Calculated properties

Q: What does r2SCAN ΔSCF on r2SCAN+rVV10 geometries give for a surface Ru atom (bonded to H and 12 Ru; 2.1 Å below the adsorbate-free surface's top heavy atom; one of 3 alike) beside intact adsorbed AlH3(NMe3) on Ru(0001) with 1 ML of H in fcc sites (adsorption density 0.99 nm⁻²) (remark: its lab check passed, but had no case like this)?
A: The core-level Ru 3d5/2 binding energy (from the Fermi level, calibrated to one measured line) is 280.01 eV, the core-level Ru 3d5/2 binding-energy shift (relative to the substrate's own line) is 0.02 eV, the initial-state part of the Ru 3d5/2 shift (relative to the substrate's own line) is 0.04 eV and the final-state (screening) part of the Ru 3d5/2 shift (relative to the substrate's own line) is -0.02 eV.